crystal	symmetry	system	functional	remark	result
Cd₂ZnS₂Se	P3m1	-	HSE06@PBE	-	theoretical largest Eg near the Fermi energy 1.513 eV; theoretical energy gap between occupied and unoccupied states 1.513 eV
Y₂Pt₂Sn	P4/mbm	Pt-site Fe, 1 in 12	GGA-PBEsol	-	a 7.592 Å; c-axis lattice parameter 3.696 Å; doped-site bond distance d_avg, averaged over the 9 nearest neighbours 2.870 Å; relative change in volume per atom -0.396 %
VCr₅	Cmmm	(010) surface, 12.0 Å film	r²SCAN+rVV10	-	mean density of states in a window of roughly ±0.2 eV centred on EF 0.702 states/eV per atom
ScNi₂Ga	Fm-3m	(110) surface, 10.5 Å film	GGA-PBEsol	-	mean density of states in a window of roughly ±0.2 eV centred on EF 0.680 states/eV per atom
FeCo₃Ni₂	C2/m	(100) surface, 10.4 Å film	GGA-PBEsol	-	average distance from each atom to its closest neighbor 2.416 Å; z_max − z_min of the slab's atomic positions 8.617 Å; min. internuclear distance 2.400 Å
CaP₂O₄H₄	C2/c	O-site Cl (2-fold site), 1 in 16	DD-RSH-CAM	doubtful	theoretical largest Eg near the Fermi energy 5.009 eV
TiCoAl5	P4/mmm	-	r²SCAN	-	a 4.030 Å; c-axis lattice parameter 6.491 Å
Au₆Ag₂In	C2/m	-	PET-OMAD-S (machine-learned potential)	-	E_form -0.07 eV per atom
Hf₂GaN	P6₃/mmc	-	HSE	-	mean density of states in a window of roughly ±0.4 eV centred on EF 0.253 states/eV per atom
HgAs₂	P-3m1	(10-11) surface, 13.9 Å film	HSE	-	work function 4.61 eV
MgNi₆P₄	P-6m2	-	MACE-MPA-0 (machine-learned potential)	-	E_form -0.53 eV per atom
BiIn3S6	P21/m	-	r²SCANh	-	theoretical VBM–CBM gap 2.54 eV
La2PdPtGa4Al8	I4/mmm	-	r²SCAN+rVV10	doubtful: it includes the strain energy of another functional's geometry	E_form -0.73 eV per atom
Cs₂SiH₆	Fm-3m	-	HSE	-	theoretical VBM–CBM gap 3.40 eV
LaRhAgGa₂	Cmme	Ag-site Au, 1 in 6	r²SCAN	-	substitutional energy -0.98 eV
Ti₇VSi₈	Pmmm	-	PET-OMat-S (machine-learned potential)	-	Hill-averaged shear modulus GH 44.52 GPa; modulus of elasticity (Hill average) 120.3 GPa; VRH Poisson's ratio 0.351